{"formula": "single Ir adatom on a pseudomorphic Cu monolayer on Ir(111)", "xc": "transition-state theory on RPBE with r2SCAN+rVV10's prefactor", "remark": "not checked against measurements; the added element's arrangement is assumed; only a scale, as the barrier is under 3 kT", "jump rate per path along the easiest diffusion direction at 400 °C [s⁻¹]": 1.8e+11}